Calculated properties

## SrPbAlNbO$_{6}$ (space group F-43m)
mBJ results
electron effective mass m*: 1.37 m_0

## Li4OBrI (space group I4mm)
r²SCAN results
electron effective mass m*: 0.44 m_0

## Li$_{2}$RbPSe$_{2}$S$_{2}$ (space group Fmm2)
r²SCAN+D4 results
electron effective mass m*: 0.61 m_0

## AlNbO$_{4}$ (space group Cmmm)
r²SCAN results
electron effective mass m*: 0.93 m_0

## Hf2SSe3 (space group P-3m1)
rVV10 results
electron effective mass m*: 0.45 m_0

## KPbSb (space group P63mc)
MGGAC results
electron effective mass m*: 0.21 m_0

## ZnIn$_{4}$P$_{4}$S (space group R3m)
GGA-PBEsol results
electron effective mass m*: 0.06 m_0

## GaAlSTe$_{2}$ (space group Cc)
r²SCAN results
electron effective mass m*: 0.47 m_0